DFT results

When Ac2MgMnO6 (Fm-3m) is calculated with r²SCAN+U, the mean Mg Bader volume is 4.2 Å³, the mean Mn Bader volume is 6.4 Å³, the mean Ac Bader volume is 19.6 Å³ and the mean O Bader volume is 11.9 Å³.
When Au6Ca2Pd (P-3m1) is calculated with r²SCAN, the mean Ca Bader volume is 13.8 Å³, the mean Pd Bader volume is 20.0 Å³ and the mean Au Bader volume is 22.6 Å³.
When Tl2SnClF5 (I4mm) is calculated with r²SCAN+rVV10, the mean Tl Bader volume is 28.6 Å³, the mean Sn Bader volume is 9.5 Å³, the mean Cl Bader volume is 26.2 Å³ and the mean F Bader volume is 15.6 Å³.
We ran r²SCAN on Ca2Cu4P5Pd2 (I4/mmm) and found that its mean Ca Bader volume is 12.6 Å³, its mean Pd Bader volume is 17.0 Å³, its mean Cu Bader volume is 12.7 Å³ and its mean P Bader volume is 18.2 Å³.
When hydrogen sulfide (I4_1/acd) is calculated with r²SCAN+rVV10, the mean H Bader volume is 7.4 Å³ and the mean S Bader volume is 32.2 Å³.
We ran r²SCAN on Li2Mg2PdRuSn2 (P-4m2) and found that its mean Li Bader volume is 3.4 Å³, its mean Mg Bader volume is 6.3 Å³, its mean Ru Bader volume is 29.1 Å³, its mean Pd Bader volume is 28.2 Å³ and its mean Sn Bader volume is 27.8 Å³.
We ran r²SCAN on Nb3RuTi2 (P6_3/mmc) and found that its mean Ti Bader volume is 12.7 Å³, its mean Nb Bader volume is 19.2 Å³ and its mean Ru Bader volume is 23.6 Å³.
When GaHfPdRh (F-43m) is calculated with r²SCAN, the mean Hf Bader volume is 12.5 Å³, the mean Rh Bader volume is 19.1 Å³, the mean Pd Bader volume is 18.0 Å³ and the mean Ga Bader volume is 13.6 Å³.
We ran r²SCAN on MgPt2Sc3 (P4/mmm) and found that its mean Sc Bader volume is 11.9 Å³, its mean Mg Bader volume is 18.1 Å³ and its mean Pt Bader volume is 29.2 Å³.
We ran r²SCAN+rVV10 on S4Tl3U (Cmmm) and found that its mean Tl Bader volume is 30.4 Å³, its mean U Bader volume is 19.1 Å³ and its mean S Bader volume is 28.1 Å³.
We ran r²SCAN on Ge3PdSr2 (Fmmm) and found that its mean Sr Bader volume is 19.7 Å³, its mean Pd Bader volume is 27.0 Å³ and its mean Ge Bader volume is 26.8 Å³.
We ran r²SCAN+rVV10 on C3H10CaCl2N2O4 (P-1) and found that its mean Ca Bader volume is 12.3 Å³, its mean C Bader volume is 6.5 Å³, its mean O Bader volume is 18.2 Å³, its mean N Bader volume is 16.9 Å³, its mean H Bader volume is 3.2 Å³ and its mean Cl Bader volume is 33.9 Å³.
When BFeTa4 (P4/mcc) is calculated with r²SCAN, the mean Ta Bader volume is 15.5 Å³, the mean Fe Bader volume is 14.3 Å³ and the mean B Bader volume is 11.7 Å³.
We ran r²SCAN on Pd3PrS4 (Pm-3n) and found that its mean Pr Bader volume is 18.2 Å³, its mean Pd Bader volume is 18.6 Å³ and its mean S Bader volume is 20.0 Å³.
We ran r²SCAN+U on AsMnO8Y2 (I-4m2) and found that its mean Y Bader volume is 11.9 Å³, its mean Mn Bader volume is 7.7 Å³, its mean As Bader volume is 7.6 Å³ and its mean O Bader volume is 14.8 Å³.
When InNiY4 (F-43m) is calculated with r²SCAN, the mean Y Bader volume is 21.4 Å³, the mean Ni Bader volume is 32.1 Å³ and the mean In Bader volume is 37.0 Å³.
When AuRh2Y6 (Immm) is calculated with r²SCAN, the mean Y Bader volume is 20.7 Å³, the mean Rh Bader volume is 30.7 Å³ and the mean Au Bader volume is 41.6 Å³.
When B4Rh5 (P6_3/mmc) is calculated with r²SCAN, the mean Rh Bader volume is 14.2 Å³ and the mean B Bader volume is 6.5 Å³.
When AgCoF3 (R-3c) is calculated with r²SCAN+U, the mean Ag Bader volume is 18.1 Å³, the mean Co Bader volume is 8.9 Å³ and the mean F Bader volume is 12.0 Å³.
When Ba5N5V (C2/m) is calculated with r²SCAN+rVV10, the mean Ba Bader volume is 33.9 Å³, the mean V Bader volume is 7.9 Å³ and the mean N Bader volume is 19.2 Å³.
We ran r²SCAN+rVV10 on NpS4Tl4 (C2/m) and found that its mean Tl Bader volume is 30.0 Å³, its mean Np Bader volume is 19.2 Å³ and its mean S Bader volume is 27.4 Å³.
We ran r²SCAN on As2CaMg2 (P-3m1) and found that its mean Ca Bader volume is 14.5 Å³, its mean Mg Bader volume is 6.8 Å³ and its mean As Bader volume is 44.2 Å³.
When La3Rh2Zn9 (Immm) is calculated with r²SCAN, the mean La Bader volume is 22.2 Å³, the mean Rh Bader volume is 20.5 Å³ and the mean Zn Bader volume is 17.3 Å³.
When As3Ga2In (Cc) is calculated with r²SCAN+rVV10, the mean In Bader volume is 22.6 Å³, the mean Ga Bader volume is 16.8 Å³ and the mean As Bader volume is 29.8 Å³.